With LAK on r²SCAN geometries, we obtain for an O atom (bonded to 1 In and 2 Ga; 2.62 Å from the defect) at interstitial H (charge -1; as a hydroxyl; nearest metals Zn at 2.5 Å, Ga at 2.6 Å, In at 2.8 Å, In at 2.9 Å and In at 3.0 Å) in In-Ga-Zn oxide (amorphous, 2:3:1 metal atomic ratio) (remark: such values missed their lab check; a learned potential made the glass; metals trap two of the electrons, and in HSE06 such forms are almost never as stable as charge +1; includes a lasting rearrangement of the glass) a NQCC C_Q for ¹⁷O of 4.61 MHz.
With PBEsol ΔSCF on r²SCAN+rVV10 geometries, we obtain for a Cl atom (in Cl3Si; bonded to Si) of the adsorbed product of the step O-H* + SiCl4 → O-SiCl3* + HCl on hydroxylated monoclinic HfO2(-111), with 2.3 terminal OH and 2.3 bridging OH per nm² (coverage 0.76 per nm²) (remark: its lab check passed, but had no case like this; the product may have lower forms) a binding energy Eb of the chlorine 2p3/2 level with respect to the vacuum level of the surface without adsorbates (calibrated to one measured line) of 203.49 eV.